- SrCdOS (P63mc, #186): DFT (r2SCAN) energy separation ΔE to the next valence band 0.00 eV